DFT results

r2SCAN+rVV10 gives CuSnO2 (P4mm) (remark: doubtful) a N(E) within ~0.2 eV of EF of 0.352 states/eV per atom and an average Fermi velocity of 3.851 10⁵ m/s.
LAK gives InSbS4 (Cmmm) (remark: doubtful) a N(E) within ~0.2 eV of EF of 0.119 states/eV per atom.
PW91 predicts that Ru₃Co₂Ni (#123) (same cell size and shape as Fe₃Co₂Ni) has a N(E) within ~0.2 eV of EF of 1.471 states/eV per atom, a spin polarization near EF of -44.78 % and a maximum spin magnetic moment on a single atom of 1.299 Bohr magnetons.
PBE gives PtNiGeSi (#31) (+1% axial strain in the [010] direction) a N(E) within ~0.2 eV of EF of 0.314 states/eV per atom, a strain energy per atom of 0.377 meV per atom and a uniaxial stress (tension positive) of 1.009 GPa.
LDA (VWN) gives SnH (#131) a N(E) within ~0.2 eV of EF of 0.294 states/eV per atom and an average Fermi velocity of 12.18 10⁵ m/s.
LDA gives body-centered cubic nickel a N(E) within ~0.2 eV of EF of 1.873 states/eV per atom and an average Fermi velocity of 2.839 10⁵ m/s.
MS2 gives CoCu (#166) (-1.5% axial strain in the [11-20] direction) a N(E) within ~0.2 eV of EF of 0.458 states/eV per atom, an average Fermi velocity of 5.816 10⁵ m/s, a spin polarization near EF of -32.33 % and a maximum spin magnetic moment on a single atom of 1.809 Bohr magnetons.
PBE+D3 predicts that AuCuIn₂Sn₄ (#164) ((10-10) plane strained biaxially by -2.4%, remaining dimensions unchanged) has a N(E) within ~0.2 eV of EF of 0.354 states/eV per atom.
revPBE gives TiReS4 (P-6m2) a N(E) within ~0.2 eV of EF of 0.696 states/eV per atom.
optB88-vdW gives TiSSe (#186) (remark: doubtful) a N(E) within ~0.2 eV of EF of 0.211 states/eV per atom.
PBE gives Mg₂CuCd (#225) (same cell size and shape as Mg₂AuCd) a N(E) within ~0.2 eV of EF of 0.298 states/eV per atom and an average Fermi velocity of 12.00 10⁵ m/s.
revPBE gives MnFe₃B₄ (#6) a N(E) within ~0.2 eV of EF of 0.605 states/eV per atom, a spin polarization near EF of -63.62 % and a maximum spin magnetic moment on a single atom of 1.691 Bohr magnetons.